Within BEEF-vdW, SrPdH2 (space group R-3m) (remark: without LO-TO splitting) is found to have a top zone-centre optical mode of 1735 cm⁻¹. Within PET-OMAD-S (machine-learned potential), InB3P4 (space group #160) (at a pressure of 10 GPa) (remark: without LO-TO splitting) is found to have a top zone-centre optical mode of 835 cm⁻¹. SbSBr (space group C2/m) (at 8 GPa) was studied in vdW-DF2 (remark: without LO-TO splitting), where its top zone-centre optical mode equals 314 cm⁻¹. Na2LaScSeS3 (space group #6) ((010) in-plane biaxial strain of -1%) was studied in r2SCAN (remark: without LO-TO splitting), where its top zone-centre optical mode equals 285 cm⁻¹.